Simulation summary

PET-MAD-S 1.6+D3(BJ) (machine-learned potential) gives a neutral S-on-Se antisite (site 1 of 5) in Zr2Sn2S3Se5 in P1 (24-atom cell, from the pure elements) a formation energy of -0.25 eV. PBE predicts that a neutral hydrogen interstitial (Hᵢ) in YSc₂Ga₂N₅ in R3̄m (relative to the pure elements, supercell of 30 atoms) (remark: doubtful: it includes the strain energy of another functional's geometry) has a formation energy of 1.22 eV.